Formula	Symmetry	Theory	Electron effective mass m* [mₑ]
AgF6Tl3	C2/m, No. 12	r²SCAN	4.60